First-principles data

Task: estimate the r²SCAN+rVV10 result for the reaction Si-F + NH3 → Si-NH2 + HF of one molecule with one Si-F bond in fluorosilicate glass (SiOF) with 7 atomic percent fluorine (model composition Si$_{36}$F$_8$O$_{68}$) (at one 1.58 Å bond picked for a low transition state, with the attacked Si bonded to F at 1.58, O at 1.60, O at 1.61 and O at 1.62 Å, and the leaving F to Si at 1.58 Å, the 1st of 2 such, with the molecule beside it, before it reacts) (remark: the glass is a bond-switching model).
Answer: Si–F distance for the scissile bond (attacked to departing atom) 1.64 Å, separation between the Si under attack and the incoming molecule's N 1.96 Å, N(molecule)–H(transferred) distance 1.02 Å and separation between the departing fluorine and the hydrogen being transferred 2.46 Å